DFT results

A nitrogen–silicon divacancy (V_N–V_Si) in sinoite (disilicon dinitride oxide) (ground-state structure at each charge state q) was studied in HSE (remark: not checked against measurements), where its relaxation volume for q = +1, E_F at the VBM equals -16.6 Å³ and its charge-state +1 relaxation volume, Fermi level pinned to the conduction band edge equals -7.4 Å³.
O in an interstitial position in c-boron monoarsenide (ground-state configuration along the migration path) was studied in r²SCAN (remark: not checked against measurements), where its lowest eigenvalue of the elastic dipole tensor in charge state 0 (positive for lattice expansion) equals 2.6 eV, its middle principal value of the elastic dipole tensor P_ij at q = 0 (positive = expands the crystal) equals 3.8 eV and its P_1 in the 0 charge state (elastic dipole principal values ordered P_1 ≥ P_2 ≥ P_3, positive for dilatation of the crystal) equals 26.5 eV.
Within LAK on r²SCAN geometries, a Zn atom (neighbours O at 1.83, 1.91 and 1.96 Å; nearest metal Zn at 2.94 Å; 2.34 Å from the defect) at an O vacancy (charge +1; the missing O was bonded to 5 Zn; nearest metals Zn at 2.2 Å, Zn at 2.2 Å, Zn at 2.3 Å, Zn at 2.4 Å and Zn at 2.7 Å) in amorphous Ga-Zn oxide (Ga:Zn = 1:5) (remark: a learned potential made the glass; it may ionize in a larger cell; this form is never the stable one in HSE06) is found to have an atomic s spin population ρ_s in the PAW sphere of 0.001 electrons, a p spin population ρ_p inside the atom's PAW sphere of 0.003 electrons and a net spin of d character in the atom's projector augmented-wave sphere of 0.008 electrons.
*MoO2Cl → *MoO2 + *Cl over Mo(110) was studied in optB88-vdW//rev-vdW-DF2 (remark: the same calculation in rev-vdW-DF2 missed its lab check; the saddle is mainly another motion than the bond's breaking), where its E_TS − E_IS, with the adsorbed reactant as initial state equals 0.21 eV.
An F atom (bonded to Si of the surface; one of 2 alike) of reacted HfF4 (split into F2Hf (on O) and 2 × F (on Si)) on dehydrated a-SiO2 (strained, exposed Si sites, 1.4 free OH nm⁻²) (adsorbed at an areal density of 0.69/nm²) was studied in HSE06 ΔSCF on r²SCAN+rVV10 geometries (remark: its lab check passed, but had no case like this; one small patch, and a learned potential made the glass; the surface is metastable, as it has a lower form; other products may be lower), where its E_B(F 1s) (adsorbate-free surface E_vac = 0, calibrated to one experimental line) equals 692.33 eV.
Within r²SCAN+rVV10, polar orthorhombic HfO2 (space group 29) with cation-site Ca at 3.12% and compensating O vacancies on 1.56% of the O sublattice ((111) film, +3% biaxial strain, Hf31CaO63 SQS cell, single domain, axis 1 = long axis, axis 3 ∥ P (fluorite reference)) is found to have an elastic constant C33 without internal-strain relaxation of 424 GPa.
substitutional N on the O site in amorphous In-Zn-O (In:Zn = 1:3) (charge +1, as N bonded to an O, with O bonded to Zn at 2.01 Å, Zn at 2.16 Å, In at 2.35 Å, and N bonded to Zn at 1.96 Å, Zn at 1.99 Å, Zn at 2.16 Å, In at 2.28 Å) was studied in r²SCAN (remark: a learned potential made the glass; in a larger cell the conduction band may take its electrons), where its r(O–N) equals 1.608 Å, its highest harmonic frequency from a partial Hessian of the defect atoms only equals 657 cm-1, its Bader effective charge of that O equals -0.87 e and its Bader effective charge of that N equals -0.99 e.
the reaction [YF2(H2O)6]⁺ ⇌ [YF2(OH)(H2O)4] + H2O + H⁺ in aqueous solution was studied in DLPNO-CCSD(T)/CBS//B3LYP-D4 plus ωB97M-V/SMD solvation with no outer waters and a literature proton hydration energy (remark: the same calculation in ωB97M-V/SMD missed its lab check; the method's mean absolute error on like measurements is 4.4 log units), where its pKa value at 25 °C equals 11.7.
Within rev-vdW-DF2, interstitial O in the subsurface of Si-terminated tetragonal MoSi2(112) (1.2 oxygen atoms per nm², in the most stable of the sites lying 2.15 to 4.3 Å under the surface) is found to have a lowest of the three vibrational frequencies of O (host atoms fixed) of 416 cm-1, a median of the three oxygen vibration frequencies in the rigid-lattice approximation of 479 cm-1 and an O vib. freq. (fixed host, max. of 3 modes) of 586 cm-1.
An O atom (neighbours Zn at 1.96 Å (which has 4 O), In at 2.04 Å (5 O), In at 2.15 Å (5 O), In at 2.41 Å (6 O)) in amorphous oxide with a metal composition of In:Ga:Zn = 5:1:3 (quenched sample no. 4, free of defects) was studied in r²SCAN (remark: not checked against measurements; a learned potential made the glass), where its initial-state O 1s core-level binding energy shift relative to the O average in the defect-free film equals 0.09 eV.
Within ωB97X-V, the product complex of the gas-phase ligand exchange Mo(N(CH3)2)4 + BH3 → MoH(N(CH3)2)3 + BH2N(CH3)2 (singlet) is found to have a boron–nitrogen distance for the bond that the reaction forms of 1.59 Å and a B-N MBO (bond formed on reaction) of 0.73.
CH3C(CH2)NCHCNC adsorbed on Ni-terminated δ-Ni2Si(100) (axes b < a < c) was studied in optB88-vdW//rev-vdW-DF2 (remark: the same calculation in rev-vdW-DF2 missed its lab check), where its reaction energy to form it from the gases CH4, NH3 and H2 equals 7.88 eV.
the α-PbO2-type polymorph of TiO2 with 1 Nd-for-Ti and 1 F-for-O substitutions in 8 f.u. (most stable configuration found, fully relaxed cell) was studied in GGA-PBEsol (remark: the same calculation in r2SCAN+rVV10 missed its lab check; the rutile cell is partly reconstructed; the α-PbO2-type cell is partly reconstructed; these methods wrongly put other TiO2 phases below rutile; the α-PbO2-type cell's phonons weren't tested), where its total energy with respect to the rutile phase equals -24.1 meV per formula unit.
Within DD-RSH-CAM, substitutional N on the P site in zinc-blende aluminum monophosphide (F-43m) is found to have a closest nitrogen–aluminum distance, charge state 0 of 2.03 Å and an off-centre displacement of the N atom at charge 0 of 0.00 Å.
Within scalar-relativistic Hartree-Fock, an isolated pair of neutral Cu and Pd atoms (lowest electronic state found, relative to the separate atoms) (remark: not checked against measurements) is found to have an interaction energy ΔE_int at 2.2 Å of -0.066 eV.
Within rev-vdW-DF2, a 3-atom Ni cluster on graphene (lowest form found, unreacted with the surface) (remark: the same calculation in r2SCAN+rVV10 missed its lab check; the program warned about an electronic state) is found to have a binding energy per atom relative to free atoms (positive = bound) of 2.44 eV.
the reaction Ta(Cp)* → Ta(cyclo[CCHCHCHCH])* + H* on N-terminated ε-TaN(10-11) was studied in harmonic transition-state theory on rev-vdW-DF2 (remark: this method missed its lab check on barriers), where its log10 of the forward rate constant in s⁻¹ at 200 °C equals 7.0, its log10 of the forward rate constant in s⁻¹ at 300 °C equals 8.0, its log10 of the forward rate constant in s⁻¹ at 400 °C equals 8.7 and its log10 of the reverse reaction rate per site in s⁻¹ at unit coverages and 300 °C equals 4.2.
The reaction MoCl5 → MoCl4* + Cl* at a full inhibitor layer of butanethiol (bound by BuSH + OH* → C4H9S* + H2O; 4.1 per nm²), less one molecule per cell, on a-MoO3 with 4.1 OH/nm² (Mo native oxide model) (1.46 nm² surface unit cell) was studied in rev-vdW-DF2//r²SCAN+rVV10 (remark: not checked against measurements; a structure isn't fully relaxed; from a constrained structure, not a true saddle; may be too low, as electrons probably enter the slab's coarsely sampled conduction band; one patch of a glass that a learned potential made), where its ΔE‡ relative to the separated reactants equals -0.11 eV, its transition-state energy relative to the adsorbed state equals 0.68 eV and its inhibitor-induced shift in transition-state energy (inhibited minus uninhibited surface, each at its best site) equals 0.64 eV.
A Ga atom (bonded to 3 N at 1.98 to 2.11 Å and 1 Ga at 2.68 Å; 1.8 Å from the defect's centre; 5.9 Å into the Al0.25Ga0.75N from the interface at the Ga face (0001) of Al0.25Ga0.75N) at an N vacancy (charge -1; 6.1 Å into the Al0.25Ga0.75N from the interface at the N face (000-1) of Al0.25Ga0.75N) in a stack of Al0.25Ga0.75N(0001)–Al2O3 interface structure was studied in PBEsol ΔSCF on HSE06 geometries (remark: atoms' shifts narrowly missed their lab check; one small model of the interface; the glass has partly ordered), where its Ga 2p binding energy shift with respect to the same atom without the defect equals -0.84 eV, its Ga 2p chemical shift due to initial-state effects, relative to the same atom in the defect-free system equals -0.30 eV and its final-state contribution to the Ga 2p core-level shift relative to the same atom without the defect equals -0.54 eV.
Within PBE0-D3(BJ)//ωB97X-D3(BJ), the gas-phase dissociative ionization e⁻ + PtBr2(CO)2 → PtBr(CO)2 + Br⁺ + 2 e⁻ (remark: not checked against measurements) is found to have a thermochemical threshold at 0 K of 14.60 eV.
Within r²SCAN, an O atom (neighbours In at 2.08 Å (which has 5 O), In at 2.13 Å (5 O), In at 2.38 Å (6 O), In at 2.64 Å (6 O); 3.89 Å from the defect) at an O vacancy (charge 0; the missing O was bonded to 4 In; nearest metals In at 1.8 Å, In at 2.2 Å, In at 2.9 Å, In at 3.0 Å and In at 3.1 Å) in In2O3 in the amorphous state (remark: such values missed their lab check; a learned potential made the glass; it may ionize in a larger cell; includes a lasting rearrangement of the glass; the sign means little, as η is near 1) is found to have a ¹⁷O quadrupolar coupling constant C_Q of -4.22 MHz and an electric field gradient asymmetry parameter of 0.89.
a vacuum-separated Hf0.5Zr0.5O2 (111) slab containing 4 cation planes and constructed from the non-centrosymmetric orthorhombic structure (space group Pca2_1) (c as the polar axis, Hf layers alternating with Zr layers, 45 Å² surface cell with 4 H2O added to each side and 1 H⁺ removed from the positive side and placed on the negative side) was studied in r²SCAN+rVV10 (remark: not checked against measurements), where its average cation–OH bond length for 2-fold coordinated OH on the positive polar surface equals 2.25 Å, its mean Bader charge on OH bonded to 2 cations at the positive polar face equals -0.70 e, its average cation–OH bond length for 3-fold coordinated OH on the positive polar surface equals 2.29 Å, its mean Bader charge on OH bonded to 3 cations at the positive polar face equals -0.69 e, its average length of the bond from H2O to its 1 coordinating metal ion at the positive polar termination equals 2.29 Å and its average QTAIM charge of H2O with 1 cation neighbor at the surface with positive polarization charge equals 0.00 e.
Within PBE0-D3(BJ)//ωB97X-D3(BJ), the reaction GeH2FCl(g) + e⁻ → GeH2F⁺(g) + Cl(g) + 2e⁻ (remark: not checked against measurements) is found to have a thermochemical threshold at 0 K of 12.45 eV.
Within r²SCAN+rVV10 on r²SCAN geometries, an extra Mo atom in organosilicate glass (SiCOH) with two methyl groups to three Si (charge 0, mean over cells) (remark: not checked against measurements; the glass is a bond-switching model; a saddle is unconfirmed; an electronic state is unsure) is found to have a ΔE‡ for 10 Å migration from the lowest-energy site of 2.27 eV.